[BEEF-vdW on rescaled rev-vdW-DF2 geometries] substitutional N on one Si site 0.6 Å below the Si-terminated C54-TiSi2(111) surface, axis convention a < b < c, N relaxes away from the substitutional site (remark: the same calculation in rev-vdW-DF2 missed its lab check on pure metals; the clean surface is partly reconstructed; metastable, as a structure with a displaced host atom lies lower): reaction energy of N-for-Si substitution by NH3 gas, with 3/2 H2(g) and solid Si as by-products = 0.78 eV